When substitutional Cl on the O site (site 3 of 4) in Bi₂GeO₅ (No. 8) (on 1 of 20 sublattice sites) is calculated with DFT (PBEsol), the substitution energy is 1.89 eV.

When Cd substituting for Mg (site 2 of 2) in Mg5Zn3O8 (I4/mmm) (1 in 10) is calculated with DFT (r2SCAN) (remark: doubtful), the substitution energy is 4.23 eV.